DFT results

1. Fe5GaSi4 in R-3m, #166: r2SCAN calculated E_g 0.00 eV
2. Pd4P in P-421c: r2SCAN formation energy -0.42 eV/atom
3. Ge–Si in Al11Ga25N36: VASP (PBE+U) transition level referenced to the VBM 1.463 eV, DLTS peak temperature T_m 1010 K, luminescence photon energy 2.11 eV, radiative capture coefficient C_n 1.67 10⁻¹³ cm³/s
4. Ba2CuNiN2 in P21/c, #14: r2SCAN magnetic moment 0.17 Bohr magnetons per atom
5. Zn4SiTe6 in P-421m, #113, interstitial H: r2SCAN+rVV10, against HSE06's band edges defect donor level below the conduction band edge 1.03 eV, defect acceptor level above the valence band edge 0.95 eV, trap depth of the deepest defect level, relative to the nearest band edge 0.95 eV
6. Cs4IBr3 in P4/mmm: an optimally tuned hybrid (PBE-based, with a spin-orbit correction) calculated difference between the minimum direct gap and the fundamental gap with the optimally tuned hybrid functional 0.00 eV
7. double perovskite Cs2NaBiBr6: r2SCAN atomic volume 37.7 Å³ per atom
8. β-ZrNBr: HSE06+D3 calculated E_g 2.33 eV
9. MgIBr in P-3m1, #164: r2SCAN D_calc 4.00 g cm⁻³, formation energy ΔE_cp relative to the most competing phases 25 meV per atom, E_coh 2.87 eV/atom
10. TlZnF3 in Pm-3m, #221, gap: HSE06, wavelength: 589, thickness: 500: r2SCAN calculated Kane energy parameter of the lowest vertical band-to-band transition 4.07 eV
11. Al13Ga18In5N36:Hg: VASP (PBE+U) hole capture barrier 0.371 eV, DLTS peak temperature T_m 497 K, luminescence photon energy 2.03 eV
12. RbY(SeO3)Cl2 in P-1, #2: r2SCAN separation between the STH level and the top of the valence band 3.25 eV, E_ST(h⁺) 1.28 eV
13. Zn2NI in Pnma, #62, (101) surface: r2SCAN+rVV10 specific surface energy 0.76 J m⁻²
14. H3CO–Si(O)(O)–CH2–Si–Cl dimer under +1.5% strain: r2SCAN ΔSCF with a full core hole oxygen 1s binding-energy shift ΔE_B 0.01 eV, Si 2p chemical shift for the left atom 2.77 eV
15. MoS2 grown at 700 °C (anion share 0) with Nb at a doping level of 10^17 cm⁻³: VASP (PBEsol) log₁₀(p/cm⁻³) 16.86, dopant chemical potential relative to saturation -0.845 eV
16. SnS, doped with 10^19.3 cm⁻³ Li, grown at 625 °C with anion share 0.7: our DFT code (r2SCAN) log₁₀(p/cm⁻³) 20.15, log10 of the compensating charge concentration in cm⁻³ 14.85, decimal logarithm of the solubility in atoms per cubic centimetre 20.60, dopant chemical potential relative to saturation -0.380 eV